Within r2SCAN meta-GGA, a (001)-oriented surface of YHf2WRe5 (space group C222_1) is found to have an E_surf of 2.89 J m⁻². A (11-20)-oriented surface of Er2CoSbI2 (space group P3m1) (spin-restricted) was studied in r2SCAN+rVV10, where its E_surf equals 0.89 J m⁻². Within r2SCAN meta-GGA, a (10-11)-oriented surface of BaCa7Mn15BeP16 (space group P3m1) is found to have an E_surf of 0.64 J m⁻². A (100)-oriented surface of SrCu2ThS4 (space group P2/m) was studied in r2SCAN meta-GGA, where its E_surf equals 0.29 J m⁻².